Computed values

We ran ωB97M-V/SMD//B3LYP-D4 with no outer waters and a literature proton hydration energy on the dissociation of [Ca(HO$_2$)(H$_2$O)$_6$]⁺ into [Ca(HO$_2$)(OH)(H$_2$O)$_5$] and H⁺ in aqueous solution (ligand, in any protonation state: peroxide) (remark: this method missed its lab check; the method's mean absolute error on like measurements is 4.1 log units) and found that its acid ionization constant (pK_a) at 25 °C is 16.1 and its standard Gibbs free energy of reaction at 25 °C is 91.8 kJ mol⁻¹. When the aqueous equilibrium C2H7NO ⇌ C2H6NO⁻ + H⁺ (ligand, in any protonation state: ethanolamine) is calculated with ωB97M-V/SMD//B3LYP-D4 with 12 explicit outer waters (remark: the method's mean absolute error on like measurements is 1.1 log units), the acid ionization constant (pK_a) at 25 °C is 13.8 and the standard Gibbs free energy of reaction at 25 °C is 78.9 kJ mol⁻¹.